DFT results

tetragonal K$_{3}$O$_{7}$Ta$_{2}$ [I4/mmm, no. 139]
functional: r2SCAN meta-GGA
remark: the magnetic order is undecided
largest local moment: 0.39 μB
volume magnetization μ$_{0M}$: 0.07 T
absolute spin polarisation at the Fermi level: 96 %
energy advantage of parallel spin alignment over the best alternative arrangement: 0.0 meV per magnetic atom

hexagonal O$_{2}$SY$_{2}$ [P$\bar{3}$m1, no. 164]
functional: an optimally tuned hybrid (PBE-based, with a spin-orbit correction)
calculated smallest vertical gap minus fundamental gap at the optimally tuned hybrid level: 0.21 eV